HSE06-D3(BJ)//r2SCAN+rVV10 run on fluorinated anatase TiO2(101) carrying 10.3 F/nm², reaction Ti* + 4 F* + HCOOH(g) → Ti vacancy + TiF3(HCOO)(g) + HF(g) at a top Ti atom (originally bonded to 4 O and 2 F), 1.16 nm² cell (remark: r2SCAN+rVV10 missed its lab check on which materials etch) finished: overall ΔE per removed atom = 4.07 eV
ωB97X-D3(BJ) run on gaseous La(vinyl)3, name: trivinyllanthanum finished: distance from central La to ligand C = 2.475 Å, ∠C–La–C = 116 degrees
RPBE run on Au diffusion along the coincidence interface of Rh(111) with Ti-terminated TiN(111), matched at 16:13 surface cells, rotated by 13.9°, TiN strained by -0.4% and -0.4% (remark: the same calculation in r2SCAN missed its lab check; an idealized interface) finished: relative energy of substitutional Au, referenced to the most stable Au state there = 0.00 eV
r2SCAN ΔSCF run on m-HfO2(001) between two TaN(001) contacts, N atom (bonded to 1 Hf at 2.15 Å and 4 Ta at 2.26 to 2.32 Å; 2.7 Å from the defect's centre; 1.0 Å outside the electrode's outer plane) at interstitial H (1.8 Å into the monoclinic HfO2(001) from the electrode's outer plane) in a stack (remark: atoms' shifts narrowly missed their lab check; one small model of the interface; the stack has a lower, rebuilt form) finished: defect-induced shift in the N 1s binding energy of the same atom = -0.73 eV
binary-encounter-Bethe (BEB) theory on G0W0 levels//ωB97X-D3(BJ) run on gaseous CH2(SiCl3)2, name: bis(trichlorosilyl)methane (remark: not checked against measurements) finished: peak position of the electron-impact ionization cross section = 69 eV
CCSD(T)//PBE0-D3(BJ) run on the gas-phase reaction CuH → Cu + H (remark: not checked against measurements; the program warned about an electronic state) finished: bond dissociation enthalpy at 298 K = 277.0 kJ/mol
HSE run on InGaZnO4 (P2/m), Hf on In's site next to interstitial O, with its cations ordered, on the In site with 6 O neighbours at a mean 2.19 Å, net spin 0 μB at charge +1 and 1 μB at charge 0, in a metastable form at charge +1 (remark: a lower electronic state was found; one charge is never the lowest (negative U); such barriers missed their lab check, and real ones can be far lower) finished: classical hole trapping barrier from configuration-coordinate potential energy curves, defect charge 0 before capture = 0.01 eV
r2SCAN ΔSCF on r2SCAN+rVV10 geometries run on (2×2)-O_fcc/Ir(111) at θ_O = 0.25, Cl atom (bonded to W; Cl-W 2.26 Å) of intact adsorbed WOCl4, coverage 0.98 per nm² (remark: not checked against measurements; partly dissociated, with a bond stretched by over 18%; at best metastable, as a reacted form is lower; a bond of the surface opens) finished: Cl 2p3/2 binding energy shift relative to Cl bonded to W in gas-phase WOCl4 (work function of the adsorbate-free surface added) = -2.14 eV, Cl 2p3/2 BE shift, initial-state part (adsorbate-free surface WF added, reference: Cl bonded to W in gas-phase WOCl4) = -0.49 eV, Cl 2p3/2 BE shift due to final-state effects, referenced to Cl bound to W in WOCl4 vapor (WF of the adsorbate-free surface added to the BE) = -1.65 eV
PBEsol on r2SCAN geometries run on RuSi (Pm-3m), Sb_Si (remark: not checked against measurements) finished: dissolution energy of Sb with elemental bulk Sb and Si as reference states = 2.93 eV
PW6B95-D3(BJ)//ωB97X-D3(BJ) run on the reactant complex of the gas-phase ligand exchange Al(C2H5)2(CH3) + Al(CH3)3 → Al(C2H5)(CH3)2 + Al(C2H5)(CH3)2, singlet (remark: not checked against measurements) finished: enthalpy relative to the separated reactants at 298 K = -95.7 kJ/mol
harmonic transition-state theory on RPBE//rev-vdW-DF2 run on H elimination from the cod ligand, Cu(hfac)(cod)* → Cu(cyclo[CCH2CH2CHCHCH2CH2CH])(hfac)* + H*, on Al-terminated θ-CuAl2(001) at a C2H5 precoverage of 3.8 nm⁻², 1.83 nm² cell, cod: 1,5-cyclooctadiene, hfac: hexafluoroacetylacetonate (remark: the layer rearranges into a higher form than its reference, and a lower one may exist; an adsorbed state may be short-lived; it may split as it lands; the barrier may be too high, as the path starts above the reactants' lowest state; the surface itself rearranges; may be too fast, as any rise to the separated fragments isn't counted; the reactant is unbound in this method, so this means little) finished: log10(kf/s⁻¹) at 200 °C = -6.4, log10(kf/s⁻¹) at 300 °C = -3.1, log10(kf/s⁻¹) at 400 °C = -0.8
harmonic transition-state theory on optB88-vdW//rev-vdW-DF2 run on I elimination from adsorbed SiH2I2 to adsorbed SiH2I on Si-terminated CoSi2(111) carrying 3.4 EtCp/nm², 1.49 nm² cell (remark: the same calculation in rev-vdW-DF2 missed its lab check on clean surfaces' barriers; the layer has a lower arrangement that the search missed; a lower path may have been missed; no saddle, and the path may rise further) finished: log10(kf/s⁻¹) at 200 °C = -8.3, log10(kf/s⁻¹) at 300 °C = -4.4, log10(kf/s⁻¹) at 400 °C = -1.6, common logarithm of the reaction probability per surface collision from the gas phase at 300 °C, layer blocking not included = -16.1
rev-vdW-DF2//r2SCAN+rVV10 run on β-Si3N4(0001) surface with 6.0 Cl atoms and 6.0 NH groups per nm², etch step (*N)2(*NH)SiCl + H2O(g) → (*N)2SiCl(OH)···*NH2 (H2O adding across the Si-N back bond (to *NH)), 1.50 nm² cell (remark: r2SCAN+rVV10 missed its lab check on barriers) finished: barrier height ΔE‡ above the adsorbed pre-reaction complex = 1.59 eV, relative TS energy (separated reactants = 0) = 1.44 eV
optB88-vdW on rev-vdW-DF2 geometries run on bare Cu(110), ordered monolayer of the phosphonic acid C4H11O3P (R-PO(OH)2 → RPO3H* + ½ H2, R = butyl) (remark: this kind of calculation missed its lab check) finished: most stable coverage by energy per molecule (among 3.19, 3.72 and 4.46) = 4.46 molecules/nm²
G0W0@ωB97X-D3(BJ)//ωB97X-D3(BJ) run on gaseous VCl2, name: vanadium dichloride (remark: not checked against measurements) finished: EB of occupied level 1 (numbered from the HOMO, degenerate levels grouped) = 9.7 eV, EB of occupied level 2 (numbered from the HOMO, degenerate levels grouped) = 10.3 eV, EB of occupied level 3 (numbered from the HOMO, degenerate levels grouped) = 11.9 eV, EB of occupied level 4 (numbered from the HOMO, degenerate levels grouped) = 12.3 eV, EB of occupied level 5 (numbered from the HOMO, degenerate levels grouped) = 12.3 eV, EB of occupied level 6 (numbered from the HOMO, degenerate levels grouped) = 13.6 eV
r2SCAN+rVV10 run on α-cristobalite SiO2(101) with 4.9 single silanols per nm², band of the O-H stretch of weakly hydrogen-bonded OH bonded to Si (the higher in wavenumber of 2 such; one mode per cell) at the reacting site after the step La-O-H* + HfCl4 → La-O-HfCl3* + HCl (earlier: LaCp3 binds at O-H and loses Cp as CpH, then H2O replaces the grafted group's Cp with OH, releasing CpH (twice)), 1.6 nm² cell (remark: the product may have lower forms) finished: d_avg of the bonds involved in the stretching mode = 0.967 Å, bond-parallel Cartesian force constant k∥ between the two bonded atoms = 47.8 eV/Å², H-bond contact distance between H and O = 2.59 Å
ωB97M-V/SMD//B3LYP-D4 with no outer waters run on [B(C2H4NO2)(C2H5NO2)(OH)2] (solvent: water), tetrahedral, singlet, ligand bound by 1 amine N and 1 carboxyl O, protonated at amine N; ligand, in any protonation state: glycinate finished: HOMO energy = -10.063 eV, orbital energy of the possibly diffuse LUMO = 0.749 eV, solvation energy ΔE_solv in implicit solvent = -194.5 kJ/mol, total dipole moment = 9.21 D
LAK on r2SCAN geometries run on amorphous In-Ga-Zn-O (In:Ga:Zn = 1:4:1), O atom (bonded to 1 In and 2 Ga; 3.75 Å from the defect) at an O vacancy holding one H (charge -1; as H on metal; the missing O was bonded to 1 In, 1 Ga and 1 Zn; nearest metals Ga at 1.5 Å, In at 1.8 Å, Zn at 2.3 Å, In at 3.4 Å and Ga at 3.6 Å) (remark: such values missed their lab check; a learned potential made the glass; metals trap two of the electrons, and in HSE06 such forms are almost never as stable as charge +1) finished: NQCC C_Q for ¹⁷O = 5.46 MHz
ωB97M-V/SMD//B3LYP-D4 run on the first intermediate in the aqueous cleavage of the Si-O bond of Si(OH)2F-OH by H3PO4 with H3O⁺, 3 further explicit waters, etchant at 1 mol/L, its parts already together, associative path; at this point: adduct finished: Wiberg bond index of the Si–O bond to the leaving group = 0.70, central Si atomic charge (IAO) = 1.93 e, charge of the departing O atom in the intrinsic atomic orbital basis = -0.87 e
HSE run on phosphorus on the silicon site near the Si4O5N2/silicon(001) interface, 1.6 Å into the amorphous Si4O5N2 from interface 2, at a site bonded to 1 N + 3 O, Fermi level at the VBM of Si, against black P and Si (remark: one site in one model; includes a wider rearrangement of the stack; not checked against measurements) finished: formation energy of the 0 charge state = 3.70 eV, formation energy of the -1 charge state = 5.08 eV
ωB97M-V/SMD//B3LYP-D4 run on the aqueous cleavage of the Si-Si bond of Si(SiH3)2F-SiH3 (a cluster model of silicon) by acid hydrolysis with H3O⁺, 3 further explicit waters, etchant at 1 mol/L, associative path (remark: this method missed its lab check; no saddle was found, so a constrained structure stands in for it; probably too high, as the hydronium must stay beside the bond) finished: ΔG‡(TS1) vs. separated reactants (Si–O formation, 25 °C) = 104.3 kJ/mol
r²SCAN run on (Sr, Nb) co-doped monoclinic HfO2 (P21/c) with 3.12% Sr and 6.25% Nb on the cation sites, stress-free, one quasi-random Hf29Nb2SrO64 cell (remark: not checked against measurements) finished: relative energy with respect to the ferroelectric Pca2_1 phase = -53.9 meV per formula unit
HSE run on diamond cubic Si, Zn_Si–S_Si pair, charge +1, spin 1/2, about Cs symmetry (remark: probably depends on the cell's size) finished: summed spin population Σρ(S) = 0.01 electrons, summed spin population Σρ(Si) = 0.88 electrons, summed spin population Σρ(Zn) = 0.12 electrons
r²SCAN run on theta-Al2O3, Br_i, in the lowest form on its migration path (remark: not checked against measurements) finished: minimum eigenvalue of the elastic dipole tensor P(q = +1), electron chemical potential at the VBM (positive for a defect that expands the host) = 9.9 eV, second-largest principal value of the elastic dipole tensor Pij at q = +1 with the Fermi level at the valence band edge (positive sign for expansion) = 20.3 eV, elastic dipole tensor, max. principal value (q = +1, EF at VBM, > 0 for expansion) = 46.7 eV
binary-encounter-Bethe (BEB) theory on G0W0 levels//ωB97X-D3(BJ) run on gaseous CBr, name: bromomethylidyne radical (remark: this method missed its lab check) finished: total electron-impact ionization cross section at the peak = 6.02 Å²
r2SCAN+rVV10 run on (110)-oriented GaP with a clean surface, etch step (*P)2(*PH)GaBr → the surface without it + GaBr(g) (GaBr leaving; once the site has reacted with 1 HBr), 1.25 nm² cell (remark: a structure isn't fully relaxed; it's only for a move to another site; its electronic state is in doubt; the saddle may be that of another motion) finished: Bader charge of the reacting Ga atom in the activated complex = 0.79 e
r²SCAN run on an extra Mo atom in amorphous MgAl2O4, charge +1, Fermi level at mid-gap, mean over cells' lowest sites (remark: not checked against measurements; a learned potential made the glass) finished: solution energy referenced to bulk Mo = 3.94 eV, solution energy (atomic Mo reference) = -1.68 eV
r²SCAN run on amorphous In-Ga-Zn-O (In:Ga:Zn = 3:2:1), O atom (bonded to 4 In; 2.53 Å from the defect) at an O vacancy holding one H (charge -1; as H on metal; the missing O was bonded to 4 In; nearest metals In at 1.9 Å, In at 2.1 Å, In at 2.4 Å, In at 2.9 Å and Ga at 3.5 Å) (remark: such values missed their lab check; a learned potential made the glass; it may ionize in a larger cell; metals trap two of the electrons, and in HSE06 such forms are almost never as stable as charge +1) finished: NQCC C_Q for ¹⁷O = 2.52 MHz, EFG asymmetry parameter η = 0.78
DD-PBE0 on HSE06 geometries run on sinoite (Si2N2O), Al_Si–Al_Si pair, charge 0, spin 1, about C1 symmetry, nucleus: Al with 1 O at 1.70 Å and 3 N at 1.81 to 1.87 Å, part of the defect, 1.87 Å from the atom with the most spin (remark: the isotropic part lacks core polarization) finished: ²⁷Al isotropic hyperfine coupling constant = -11.7 MHz, b(²⁷Al) = (A∥ − A_iso)/2 = -0.24 MHz
rev-vdW-DF2 run on OH/H-terminated GaAs(110) (one OH on each surface Ga, one H on each surface As), band of the Ga-O stretch of OH bonded to Ga (6 modes per cell), 1.4 nm² cell finished: intensity-weighted ⟨ν̃_harm⟩ = 598 cm-1
HSE run on O_i near the o-HfO2(100)/a-SiO2 interface, 0.1 Å into the orthorhombic HfO2 from interface 1, bonded to 1 Hf + 1 O at charge +1, bonded to 1 Hf + 1 Si at charge -2 (remark: one site in one model; this method missed its lab check; includes rebonding) finished: vertical +1 → 0 transition level above the valence band maximum of orthorhombic HfO2 = 3.78 eV, E_relax after vertical transition (+1 → 0) = 2.03 eV, configuration-coordinate difference ΔQ between the +1 and 0 charge states = 16.1 amu^½ Å
r2SCAN on r2SCAN+rVV10 geometries run on unfunctionalized (0001) face of hexagonal La2O3, Si atom (bonded to 3 C and Cl) of intact adsorbed SiMe3Cl, coverage 0.83 per nm² (remark: at best metastable, as a reacted form is lower; a little less sure, as it converged slowly) finished: atoms-in-molecules (AIM) charge on Si with the core vacancy present and its charge counted = 1.83 e, Bader electrons gained by the adsorbate upon core-hole creation (overestimates the charge transfer) = 0.11